Simulation summary

* Li2NF (space group P-6m2), under 5 GPa: WC density of states within about 0.2 eV of the Fermi level 0.101 states/eV per atom
* Ba2La2MnO6 (space group I4/mmm), ε_[110] = -1.5%, uniaxial: DFT-PBEsol (remark: doubtful) density of states within about 0.4 eV of the Fermi level 0.205 states/eV per atom, spin polarisation near the Fermi level -38.93 %